First-principles data

- ordered In₀.₆Ga₀.₄P₀.₈As₀.₂(112̄0) slab (space group R3m, rhombohedral), 4.1 Å film: DFT (PBE) electron affinity 3.6 eV
- PbSe, 2D sheet: LAK (remark: doubtful) electron affinity 4.7 eV